Calculated properties

Q: What does DFT-PBE give for Cd2BeSSe2 (space group #119)?
A: The elastic constant C13 is 47.02 GPa, the elastic constant C33 is 85.90 GPa, the elastic constant C44 is 29.30 GPa, the Poisson's ratio (Hill average) is 0.321, the longitudinal speed of sound in a polycrystal is 4.196 km/s and the transverse speed of sound in a polycrystal is 2.157 km/s.

Task: estimate the DFT (LDA) result for SnSiO4 (space group #119).
Answer: elastic constant C13 154.3 GPa, elastic constant C33 299.3 GPa, elastic constant C44 65.87 GPa, Poisson's ratio (Hill average) 0.339, longitudinal speed of sound in a polycrystal 7.463 km/s and transverse speed of sound in a polycrystal 3.681 km/s